DFT results

- ferroelectric orthorhombic HfO2, titanium-yttrium pair (TiHf–YHf): HSE06 (remark: the host may rearrange around Ti_Hf–Y_Hf(+1); the host may rearrange around Ti_Hf(+2); the host may rearrange around Y_Hf(+1)) pair binding energy (isolated defects minus complex) for Fermi level at the host's own trapped hole's level 0.11 eV
- diamond cubic Si (space group Fd-3m), Sb on Si's site next to interstitial Ni: HSE06 pair binding energy (isolated defects minus complex) for (Sb_Si-Ni_i)^{+} formed from Sb_Si^{+} + Ni_i^{0} -0.12 eV
- beta-Si3N4 (space group P63/m), Si on N's site next to Ti on Si's site: HSE06 (remark: some electrons of Si_N–Ti_Si(-4) may be the host's own; Si_N–Ti_Si(-4) may not be converged) pair binding energy (isolated defects minus complex) for Fermi energy at the conduction band edge -0.08 eV
- InGaZnO4 (space group P2/m), Si on Ga's site next to Sn on In's site, an ordered alloy: HSE06 pair binding energy (isolated defects minus complex) for Fermi energy at the valence band edge -0.38 eV, pair binding energy (isolated defects minus complex) for Fermi energy at mid-gap -0.38 eV, pair binding energy (isolated defects minus complex) for Fermi energy at the conduction band edge -0.38 eV, pair binding energy (isolated defects minus complex) for neutral defects -0.38 eV
- alpha-Al2O3 (space group R-3c), N on O's site next to interstitial Cu: HSE06 pair binding energy (isolated defects minus complex) for (N_O-Cu_i)^{3+} formed from N_O^{+} + Cu_i^{2+} 0.12 eV, pair binding energy (isolated defects minus complex) for (N_O-Cu_i)^{2+} formed from N_O^{0} + Cu_i^{2+} 0.76 eV, pair binding energy (isolated defects minus complex) for (N_O-Cu_i)^{+} formed from N_O^{0} + Cu_i^{+} 1.94 eV, pair binding energy (isolated defects minus complex) for (N_O-Cu_i)^{0} formed from N_O^{-} + Cu_i^{+} 1.07 eV
- ZB GaAs, nitrogen-hydrogen pair (N_As–H_i): HSE06 pair binding energy (isolated defects minus complex) for (N_As-H_i)^{+} formed from N_As^{0} + H_i^{+} 1.34 eV, pair binding energy (isolated defects minus complex) for (N_As-H_i)^{0} formed from N_As^{0} + H_i^{+} + e⁻ 1.68 eV
- CaF2 (space group Fm-3m), oxygen-vacancy pair (OF–VF): HSE06 (remark: the host may rearrange around O_F–v_F(+2); the host may rearrange around O_F(+2)) pair binding energy (isolated defects minus complex) for Fermi level at the host's own trapped hole's level -0.83 eV
- m-ZrO2, titanium-fluorine pair (Ti_Zr–F_i): PBE0 (remark: Ti_Zr–F_i can rearrange into a lower defect; F_i can rearrange into a lower defect) pair binding energy (isolated defects minus complex) for (Ti_Zr-F_i)^{-} formed from Ti_Zr^{0} + F_i^{-} 0.19 eV, pair binding energy (isolated defects minus complex) for (Ti_Zr-F_i)^{2-} formed from Ti_Zr^{-} + F_i^{-} 0.02 eV
- α-quartz SiO2, fluorine-vacancy pair (FO–VSi): PBE0 pair binding energy (isolated defects minus complex) for (F_O-V_Si)^{+} formed from F_O^{+} + V_Si^{0} 3.02 eV, pair binding energy (isolated defects minus complex) for (F_O-V_Si)^{0} formed from F_O^{+} + V_Si^{-} 4.71 eV
- 2H-AlN, calcium-lithium pair (CaAl–LiAl): PBE0 (remark: the host may rearrange around Ca_Al–Li_Al(+1)) pair binding energy (isolated defects minus complex) for (Ca_Al-Li_Al)^{+} formed from Ca_Al^{0} + Li_Al^{+} 1.30 eV
- cubic Y2O3, silicon-oxygen pair (Si_Y–O_i): PBE0 pair binding energy (isolated defects minus complex) for (Si_Y-O_i)^{+} formed from Si_Y^{+} + O_i^{0} 0.51 eV, pair binding energy (isolated defects minus complex) for (Si_Y-O_i)^{-} formed from Si_Y^{+} + O_i^{2-} 1.03 eV, pair binding energy (isolated defects minus complex) for (Si_Y-O_i)^{3-} formed from Si_Y^{-} + O_i^{2-} -0.19 eV
- monoclinic Ga2O3, beryllium-silicon pair (BeGa–SiGa): PBE0 pair binding energy (isolated defects minus complex) for (Be_Ga-Si_Ga)^{+} formed from Be_Ga^{0} + Si_Ga^{+} -0.02 eV, pair binding energy (isolated defects minus complex) for (Be_Ga-Si_Ga)^{0} formed from Be_Ga^{-} + Si_Ga^{+} 0.35 eV
- hafnon (HfSiO4), fluorine-vacancy pair (FO–VHf): HSE06 (remark: F_O–v_Hf(-5) has rearranged away from the named sites; the host may rearrange around F_O–v_Hf(-5); F_O–v_Hf(-5) may not be converged; the host may rearrange around F_O(-1); v_Hf(-4) may not be converged) pair binding energy (isolated defects minus complex) for Fermi energy at the conduction band edge -0.45 eV
- A-type La2O3, germanium-hafnium pair (GeLa–HfLa): r2SCAN (remark: the host may rearrange around Ge_La–Hf_La(-2)) pair binding energy (isolated defects minus complex) for (Ge_La-Hf_La)^{2-} formed from Ge_La^{3-} + Hf_La^{+} 0.88 eV
- CuAu-I ordered InGaAs2 (space group P-4m2), Be on Ga's site next to Be on Ga's site, an ordered alloy: HSE06 (remark: Be_Ga–Be_Ga(-2) can rearrange into a lower defect) pair binding energy (isolated defects minus complex) for (Be_Ga-Be_Ga)^{2-} formed from Be_Ga^{-} + Be_Ga^{-} -0.30 eV
- Si2N2O (space group Cmc21), P on Si's site next to interstitial H: PBE0 (remark: some electrons of P_Si–H_i(-4) may be the host's own; P_Si–H_i(-4) may not be converged; the host may rearrange around P_Si–H_i(-4); some electrons of P_Si(-3) may be the host's own) pair binding energy (isolated defects minus complex) for (P_Si-H_i)^{4-} formed from P_Si^{3-} + H_i^{-} -0.18 eV
- bixbyite In2O3 (space group Ia-3), carbon-hafnium pair (CO–HfIn): HSE06 (remark: C_O–Hf_In(+7) may not be converged; C_O(+6) may not be converged) pair binding energy (isolated defects minus complex) for (C_O-Hf_In)^{7+} formed from C_O^{6+} + Hf_In^{+} -2.37 eV
- wurtzite GaN (space group P63mc), aluminum-sulfur pair (AlGa–SN): HSE06 pair binding energy (isolated defects minus complex) for (Al_Ga-S_N)^{+} formed from Al_Ga^{0} + S_N^{+} -0.07 eV
- α-Ge, silicon-fluorine pair (Si_Ge–F_i): HSE06 pair binding energy (isolated defects minus complex) for Fermi energy at the valence band edge 0.39 eV, pair binding energy (isolated defects minus complex) for Fermi energy at mid-gap 0.32 eV, pair binding energy (isolated defects minus complex) for Fermi energy at the conduction band edge 0.32 eV, pair binding energy (isolated defects minus complex) for neutral defects 0.32 eV
- rhombohedral LaAlO3, magnesium-vacancy pair (MgAl–VO): r2SCAN pair binding energy (isolated defects minus complex) for (Mg_Al-V_O)^{+} formed from Mg_Al^{-} + V_O^{2+} 0.44 eV, pair binding energy (isolated defects minus complex) for (Mg_Al-V_O)^{0} formed from Mg_Al^{-} + V_O^{+} 0.33 eV, pair binding energy (isolated defects minus complex) for (Mg_Al-V_O)^{-} formed from Mg_Al^{-} + V_O^{0} 0.12 eV
- zinc-blende InP (space group F-43m), beryllium-sulfur pair (BeIn–SP): HSE06 pair binding energy (isolated defects minus complex) for (Be_In-S_P)^{0} formed from Be_In^{-} + S_P^{+} 0.35 eV
- zinc-blende CdTe (space group F-43m), silver-indium pair (AgCd–InCd): r2SCAN pair binding energy (isolated defects minus complex) for (Ag_Cd-In_Cd)^{0} formed from Ag_Cd^{-} + In_Cd^{+} 0.31 eV
- HfZrO4 (space group Pc), Sr on Hf's site next to Ta on Hf's site, an ordered alloy: HSE06 (remark: the host may rearrange around Sr_Hf–Ta_Hf(+2); the host may rearrange around Sr_Hf(+1)) pair binding energy (isolated defects minus complex) for (Sr_Hf-Ta_Hf)^{2+} formed from Sr_Hf^{+} + Ta_Hf^{+} 0.13 eV
- wurtzite ZnO (space group P63mc), vacancy of O next to a vacancy of Zn: PBE0 pair binding energy (isolated defects minus complex) for (V_O-V_Zn)^{2+} formed from V_O^{2+} + V_Zn^{0} 1.35 eV, pair binding energy (isolated defects minus complex) for (V_O-V_Zn)^{+} formed from V_O^{2+} + V_Zn^{-} 2.06 eV, pair binding energy (isolated defects minus complex) for (V_O-V_Zn)^{0} formed from V_O^{2+} + V_Zn^{2-} 2.72 eV